TM predicts that trigonal SnZnS₂ (space group P3̄m1, #164) has an average volume per atom of 20 A^3/atom. SG4 gives tetragonal Ba₃Lu₂O₇ (space group I4/mmm, #139) an average volume per atom of 16 A^3/atom.